First-principles data

Formula, Symmetry, Theory, Cell volume per atom [Å^3/atom]
MgCN2, C2/m, hybrid DFT (HSE06), 10.9
La2RuSe, P4/mmm, DFT (r2SCAN), 26.9